First-principles data

r2SCAN+rVV10 run on C12H20CoN2O12 (C2/m), pressurized to 0.5 GPa (remark: doubtful: it relaxed to a cell whose proportions differ from the given one's by over 8%) finished: largest spin moment on one atom = 2.676 μB
r2SCAN run on FeMgCl6 (R-3) finished: largest spin moment on one atom = 3.625 μB
r2SCAN+rVV10 run on CuFeAg2P2O8 (P-4), ε_[001] = +3%, uniaxial finished: largest spin moment on one atom = 3.629 μB
HSE06 run on FeCuLuBaO5 (P4mm), ε_[110] = +0.75%, uniaxial (remark: not the ground state) finished: largest spin moment on one atom = 4.140 μB
PBEsol+SOC run on americium oxychloride (AmOCl) (P4/nmm), ε_[110] = +0.75%, uniaxial finished: largest spin moment on one atom = 5.647 μB, largest orbital moment on one atom, in size = 1.506 μB
PBE+U run on Ca4VBi5O13 (Pm) finished: largest spin moment on one atom = 1.890 μB
PBEsol run on SnMnTl2Te4 (I-42m), -2% biaxial strain parallel to (001) finished: largest spin moment on one atom = 3.972 μB, energy relative to the unstrained cell = 3.710 meV/atom, mean in-plane stress, positive in tension = -0.909 GPa
r2SCAN run on Tl2Mn3Se4 (Fmmm) (remark: not the ground state) finished: largest spin moment on one atom = 3.278 μB
r2SCAN run on Sm2CN2O2 (P-3m1) finished: largest spin moment on one atom = 4.917 μB
SCAN run on cubic perovskite VPbO3 (remark: doubtful) finished: largest spin moment on one atom = 1.059 μB
PBEsol run on CrCdKBr6 (P312), (0001) biaxial strain, ε∥ = +1%, ε⊥ = 0 finished: largest spin moment on one atom = 2.881 μB, energy relative to the unstrained cell = 0.958 meV/atom, mean in-plane stress, positive in tension = 0.510 GPa
PBEsol run on NiCsO2 (Cmcm), magnetic moments reversed on every other (110) plane finished: largest spin moment on one atom = 0.604 μB, energy relative to the ferromagnetic start = -1.78 meV per Ni atom